Computed values

| Crystal | Case | Theory | Remark | Result |
|---|---|---|---|---|
| amorphous La2O3 | interstitial Ni | DFT-HSE06 | this method missed its lab check; a learned potential made the glass | standard deviation over sites of the vertical level above valence band (charge +3 to +2) 0.23 eV; standard deviation over sites of the vertical level above valence band (charge +2 to +1) 0.11 eV; standard deviation over sites of the vertical level above valence band (charge +1 to +2) 0.32 eV; standard deviation over sites of the vertical level above valence band (charge 0 to +1) 0.17 eV |
| a-O63.64Zr18.18Al18.18 | Co_i | DFT-HSE06 | this method missed its lab check; a learned potential made the glass; only 3 of 6 sites gave a value | standard deviation over sites of the vertical level above valence band (charge +4 to +3) 0.14 eV |
| a-O66.67Ti33.33 | Ni_Ti | DFT-HSE06 | this method missed its lab check; a learned potential made the glass | standard deviation over sites of the vertical level above valence band (charge -1 to -2) 0.36 eV; standard deviation over sites of the vertical level above valence band (charge -2 to -1) 0.19 eV |
| amorphous La2Si2O7 | interstitial Cu | DFT-HSE06 | this method missed its lab check; a learned potential made the glass; often inside a band | standard deviation over sites of the vertical level above valence band (charge +1 to +2) 0.46 eV |
| a-O60Sr20Ti20 | C_i | DFT-HSE06 | this method missed its lab check; a learned potential made the glass; only 3 of 6 sites gave a value | standard deviation over sites of the vertical level above valence band (charge +1 to 0) 0.20 eV |